At the DFT-PBEsol level, a Sb_Ge center in Au3BaGe (C2/m) (on 1 of 6 sublattice sites) shows an energy of substitution of 0.22 eV.
According to PET-OMAD-S (machine-learned potential), an Al_Ge center (4-fold site) in GaCo4Y2Ge3 (C222) (on 1 of 9 sublattice sites) has an energy of substitution of 0.22 eV.
According to DFT-r2SCAN, a Zn_Al center in Al2La3Mg (P4/mmm) (on 1 of 8 sublattice sites) has an energy of substitution of 0.05 eV.
According to DFT-PBEsol, an Ag_Mo center in Mo2NbTi (P4/mmm) (on 1 of 16 sublattice sites) (remark: doubtful) has an energy of substitution of 0.38 eV.
At the DFT-HSE06 level, a Br_B center in WB (C2/c) (on 1 of 14 sublattice sites) shows an energy of substitution of 9.59 eV.
At the DFT-PBEsol level, a Ta_W center (10-fold site) in Al4W (Cm) (on 1 of 6 sublattice sites) shows an energy of substitution of 0.19 eV.
According to DFT (LDA), a Pb_Ga center in GaZn2NO2 (Cmc2_1) (on 1 of 6 sublattice sites) (remark: doubtful: it includes the strain energy of another functional's geometry) has an energy of substitution of 3.81 eV.
At the DFT-r2SCAN level, P substituting for C (site 5 of 8) in TaSiC2 (Cm) (1 in 24) shows an energy of substitution of 1.18 eV.